We ran r²SCAN on r²SCAN+rVV10 geometries on MoTe2 (2H polytype, P63/mmc) containing 2.6×10²⁰ V atoms per cm³ on 2% of its Mo lattice sites (bulk layered material, ordered neutral dopants, lattice constants fixed at pristine r2SCAN+rVV10 values, SOC neglected) (remark: not checked against measurements) and found that its energy of the conduction valley at K relative to the band edge in the undoped host is 0.138 eV, its doping-induced change in the K conduction-valley energy relative to the CBM is -0.003 eV, its K valley depth below the valence band maximum (undoped host) is 0.071 eV and its shift on doping of the K hole-valley depth below the valence band maximum is -0.016 eV.
We ran r²SCAN ΔSCF on an O atom (neighbours Zn at 1.94 Å (which has 5 O), In at 2.10 Å (6 O), In at 2.14 Å (6 O), In at 2.28 Å (5 O)) in amorphous In-Zn oxide (In:Zn = 1:2) (defect-free, quenched sample 5) (remark: not checked against measurements; a learned potential made the glass) and found that its core-electron binding energy shift ΔCEBE of O 1s from the O mean in the defect-free film is -0.22 eV.
We ran binary-encounter-Bethe (BEB) theory on G0W0 levels//ωB97X-D3(BJ) on gaseous GeMe3(dmae) (name: (2-dimethylaminoethoxy)trimethylgermane) (remark: not checked against measurements) and found that its electron energy at the peak of the ionisation cross section is 73 eV.
When the reaction HF* → F* + H* on Rh(111) precovered with 11.9 F per nm² (1.01 nm² cell) is calculated with rev-vdW-DF2 (remark: this method missed its lab check on clean surfaces' barriers; an adsorbed state may be short-lived; the barrier may be too high, as the path starts above the reactants' lowest state; a lower path, on which other bonds change too, may exist; only an estimate, as no saddle converged), the E_TS − E_IS, with the adsorbed reactant as initial state is 2.57 eV.
When the aluminum-carbon pair (Al_B–C_B) in h-BN (at the measured lattice, charge 0, spin 1/2, about C1 symmetry, nucleus: B with 3 N at 1.42 to 1.48 Å, 2.49 Å from the atom with the most spin) is calculated with PBEsol on HSE06 geometries, the isotropic component of the boron-11 hyperfine interaction is 5.06 MHz, the b(¹¹B) (A∥ = a + 2b) is 3.72 MHz, the e²qQ/h for ¹¹B is 3.05 MHz and the ∫(ρ↑ − ρ↓) dV over the atom's Voronoi cell is 0.058 electrons.
When the reaction Si-Si + H2S → Si-SH + H-Si of one molecule with one Si-Si bond in amorphous H12Si108 (a-Si:H, 10 at.% H) (bond with the minimum transition-state energy among those sampled) is calculated with r²SCAN+rVV10 (remark: barely checked against measurements; a learned potential made the glass; probably about 0.2 eV too low, to judge by coupled cluster on molecules), the E_act with respect to the molecule's most favorable state next to the bond is 0.76 eV.
When a free-standing 1.18 nm diameter [110] nanowire of OsSi in Pm-3m (36 atoms per repeat, as Os18Si18, 300 K, current along the wire) is calculated with PBEsol + non-self-consistent spin-orbit coupling on rescaled r²SCAN geometries (remark: not checked against measurements; functionals differ widely on its moments; its moments gain little, and may vanish with more k-points), the G_ball is 7.50 G₀, the ballistic conductance per unit cross-sectional area is 0.529 ×10¹⁵ S/m², the ballistic conductance per unit area normalised by its bulk value is 1.55 and the conductivity relative to bulk at the same constant relaxation time is 0.452.
We ran DD-PBE0 on HSE06 geometries on the fluorine-nitrogen pair (F_O–N_O) in rutile SnO2 in P42/mnm, #136 (charge +1, spin 1/2, about C2v symmetry, nucleus: Sn with 5 O at 2.03 to 2.07 Å and 1 N at 2.15 Å, 2.15 Å from the atom with the most spin) (remark: the isotropic part lacks core polarization) and found that its Fermi contact term of the ¹¹⁹Sn hyperfine interaction is 241 MHz and its anisotropic part (A∥ − a)/2 of the ¹¹⁹Sn hyperfine interaction is 8.38 MHz.
We ran PBEsol on HSE06 geometries on the gallium-magnesium pair (Ga_Si–Mg_Si) in 4H-SiC in P63mc, #186 (4H polytype, charge 0, spin 3/2, on the hexagonal site of Si and the quasi-cubic site of Si, about Cs symmetry, nucleus: Ga with 4 C at 1.99 Å, part of the defect, 1.99 Å from the atom with the most spin) (remark: the isotropic part lacks core polarization) and found that its Fermi contact term for ⁶⁹Ga is -24.9 MHz and its b(⁶⁹Ga) (axial hf term, A∥ = a + 2b) is 2.54 MHz.
When Ar trapped at a vacancy of Ta in TaN in P-62m (the lowest of the inequivalent Ta sites, Ar next to 3 N and 1 Ta) is calculated with r²SCAN+rVV10 on rescaled r²SCAN geometries (remark: not checked against measurements; the small cell strains the interstitial, raising its energy; includes the vacancy's move to another kind of site), the E_b of interstitial Ar to the vacancy (no ZPE, E_b > 0 for attraction) is 7.35 eV and the energy released when the vacancy captures an interstitial Ar atom (positive if exothermic, with r²SCAN zero-point correction) is 7.38 eV.
When a surface Co atom (bonded to 9 Co, and to C and Al of the adsorbate; 0.1 Å above the adsorbate-free surface's top heavy atom) beside intact adsorbed AlMe2Cl on pristine cobalt (0001) substrate (areal coverage of 1.19 per square nanometer) is calculated with RPBE ΔSCF on r²SCAN+rVV10 geometries (remark: its lab check passed, but had no case like this; partly dissociated, with a bond stretched by over 18%; its calibration, in a metal, may not carry over; at best metastable, as a reacted form is lower; about the mean of a spin-split line), the Co 2p3/2 binding energy (referenced to the Fermi level, calibrated to one measured line) is 778.28 eV.
We ran PBEsol on rescaled r²SCAN geometries on brittle cleavage along a (0001) sheet of Pd solutes occupying Ru lattice sites in hexagonal Ru in P63/mmc, #194 (Pd coverage 3.95 atoms nm⁻² or 1 per 4 primitive 1×1 cells, no net cell charge, cleavage through a 2.13 Å interlayer gap) (remark: not checked against measurements) and found that its ideal work of separation to form two relaxed surfaces is 5.53 J m-2.
We ran HSE06 on antisite phosphorus on the gallium sublattice in zinc-blende GaP in F-43m, #216 (charge -1, spin 1/2, about C3v symmetry, nucleus: P with 3 Ga at 2.32 Å, 3.2 Å from the atom with the most spin) (remark: the isotropic part lacks core polarization) and found that its smallest-magnitude principal value of the ³¹P hyperfine tensor is 24.6 MHz, its ³¹P principal hyperfine coupling constant (intermediate in magnitude) is 24.6 MHz and its largest-magnitude principal value of the ³¹P hyperfine tensor is 38.0 MHz.
We ran PBEsol on r²SCAN geometries on V migration by the interstitial mechanism in ZrN in Fm-3m (remark: not checked against measurements) and found that its 3D migration barrier is 0.72 eV and its highest saddle-point energy along the V diffusion path relative to bulk V is 8.41 eV.
When HCl_ad → Cl_ad + H_ad on WSi2(112) (tetragonal, Si termination, preadsorbed F at 12.1 nm⁻²) (surface cell area 1.24 nm²) is calculated with harmonic transition-state theory on rev-vdW-DF2 (remark: this method missed its lab check on clean surfaces' barriers; the surface itself rearranges; the layer has a lower arrangement that the search missed; the layer rearranges into a higher form than its reference, and a lower one may exist; the search may have missed a lower arrangement of the layer; may include a further rebuilding of the surface; the saddle is mainly another motion than the bond's breaking), the lg(k_fwd/s⁻¹) at 200 °C is 2.5, the lg(k_fwd/s⁻¹) at 300 °C is 4.2 and the lg(k_fwd/s⁻¹) at 400 °C is 5.3.
When one Kr atom in amorphous Al2SiO5 (at one cell's bottleneck, in a ring of 3 Al, 3 Si and 6 O atoms, centred 2.19 Å from the nearest atom of the undisturbed glass, closest contact Kr to O 2.56 Å) is calculated with r²SCAN+rVV10 (remark: not checked against measurements; a learned potential made the glass; bonds of the glass change), the gas permeation barrier, taken as the maximum insertion energy along the easiest path through the glass with respect to the free gas is 3.57 eV and the zero-point energy correction to the permeation barrier is 0.03 eV.